Calculated properties

Al₀.₇₅Sc₀.₂₅N with 8.33% cation-site La doping in the layered-hexagonal (h-BN-type) phase, layers held planar, Al₃₂Sc₁₂La₄N₄₈ SQS supercell, one configuration, coherent with wurtzite (0001) at +2% biaxial strain by HSE06 on r2SCAN+rVV10 geometries (remark: not checked against measurements) → valence band maximum relative to that of the wurtzite film, aligned at the anions 0.75 eV, bottom of the conduction band relative to that in the wurtzite film after aligning at the anion sites -0.39 eV
GaN with 41.7% cation-site Sc doping in the layered-hexagonal (h-BN-type) phase, layers held planar, Ga₂₈Sc₂₀N₄₈ SQS supercell, one configuration, coherent with wurtzite (0001) at -2% biaxial strain by HSE06 on r2SCAN+rVV10 geometries (remark: not checked against measurements) → valence band maximum relative to that of the wurtzite film, aligned at the anions 0.87 eV, bottom of the conduction band relative to that in the wurtzite film after aligning at the anion sites 0.13 eV
layered hexagonal (held flat) AlN with La on 16.7% of the cation sites, clamped to the wurtzite phase's (0001) plane at +3% biaxial strain, one quasi-random Al40La8N48 cell by HSE06 on r2SCAN+rVV10 geometries (remark: not checked against measurements) → valence band maximum relative to that of the wurtzite film, aligned at the anions 0.46 eV, bottom of the conduction band relative to that in the wurtzite film after aligning at the anion sites 0.19 eV
layered hexagonal (held flat) GaN with La on 16.7% of the cation sites, clamped to the wurtzite phase's (0001) plane at +1% biaxial strain, one quasi-random Ga40La8N48 cell by HSE06 on r2SCAN+rVV10 geometries (remark: not checked against measurements) → valence band maximum relative to that of the wurtzite film, aligned at the anions 0.21 eV, bottom of the conduction band relative to that in the wurtzite film after aligning at the anion sites -0.06 eV